First-principles data

* rhombohedral C2CaCdO6 [No. 148], point defect Ag_Ca, 1 in every 4 substituted: PBEsol substitution energy 7.69 eV
* monoclinic S4SnZr [No. 11], two-dimensional crystal, 1 ML: HSE06+D3 computed band gap 2.19 eV
* triclinic ordered Pb2SnS1.5Se1.5 [No. 1], point defect Ga_Pb (site 4 of 4), 1 in every 8 substituted: LDA (remark: doubtful: it includes the strain energy of another functional's geometry) substitution energy 0.63 eV
* MoWS3 [Pm]: r2SCAN near-Fermi-level density of states (DOS, window half-width ≈ 0.4 eV) 0.359 states/eV per atom, energy relative to the composition-weighted average of Mo2S3 and W2S3 in their P21/m forms -8.104 meV/atom